{"formula": "potassium tantalate (KTaO₃)", "sg": "Ima2", "case": "compare: structure", "xc": "RPBE against the same structure", "relative energy ΔE_RPBE with respect to the trial's reported lower-energy structure [meV per atom]": -4}
{"formula": "alpha-sodium hydroxide", "case": "compare: structure", "xc": "RPBE against the same structure", "relative energy ΔE_RPBE with respect to the trial's reported lower-energy structure [meV per atom]": -24}
{"formula": "ZrPd₂Zn", "sg": "Fm-3m", "case": "compare: structure", "xc": "RPBE against the same structure", "relative energy ΔE_RPBE with respect to the trial's reported lower-energy structure [meV per atom]": 26}
{"formula": "Tb₃ScS₆", "sg": "R3", "case": "compare: structure", "xc": "RPBE against the same structure", "relative energy ΔE_RPBE with respect to the trial's reported lower-energy structure [meV per atom]": 0.0}
{"formula": "rhodarsenide (Rh₂As)", "case": "compare: structure", "xc": "RPBE against the same structure", "relative energy ΔE_RPBE with respect to the trial's reported lower-energy structure [meV per atom]": 87}
{"formula": "TbAuSn", "sg": "P6₃mc", "case": "compare: structure", "xc": "RPBE against the same structure", "relative energy ΔE_RPBE with respect to the trial's reported lower-energy structure [meV per atom]": 40}